Calculated properties

When the first intermediate in the aqueous cleavage of the Si-H bond of Si(GeH3)F2-H (a cluster model of SiGe) by HF2⁻ (3 further explicit waters, etchant at 1 mol/L, associative path; at this point: adduct) is calculated with B3LYP-D4/C-PCM, the length of the Si–H bond to the leaving group is 1.481 Å. When Ta on Ge's site in alpha-quartz GeO2 (P3121) is calculated with r²SCAN, the net atomic charge of Ta from Bader analysis, defect charge state +1 is 2.96 e and the net atomic charge of Ta from Bader analysis, defect charge state -1 is 3.00 e.